According to HSE06, a nearest-neighbor Nb(Hf)–Ca(Hf) pair in monoclinic hafnium dioxide (No. 14) (charge -2, spin 1/2, about C1 symmetry, nucleus: O with 1 Nb at 2.03 Å and 2 Hf at 2.06 to 2.11 Å, 2.03 Å from the atom with the most spin) has an isotropic part of the ¹⁷O hyperfine tensor of 3.19 MHz, an anisotropic ¹⁷O hyperfine coupling constant b (A∥ = a + 2b) of -3.79 MHz, a spin density integrated over the atom's Voronoi cell of 0.034 electrons and a l = 1 component of the spin population in the atom's PAW sphere of 0.006 electrons.
At the HSE06 level, a nearest-neighbor Mg(Al)–La(Al) pair in alpha-aluminium oxide (No. 167) (charge 0, spin 1/2, about C1 symmetry, nucleus: O with 4 Al at 1.85 to 1.98 Å, 2.58 Å from the atom with the most spin) shows an isotropic part of the ¹⁷O hyperfine tensor of -2.72 MHz, an anisotropic ¹⁷O hyperfine coupling constant b (A∥ = a + 2b) of -3.84 MHz, a CQ(¹⁷O) of 2.35 MHz, an asymmetry parameter η of 0.54, a spin density integrated over the atom's Voronoi cell of 0.020 electrons and a s-projected spin magnetization within the atom's PAW sphere of 0.001 electrons.